ordered VS₀.₅Se₁.₅ (Pmn2₁), biaxial ε∥ = +1.5%, (001) plane by rev-vdW-DF2 → cell volume per atom 19.6 Å³ per atom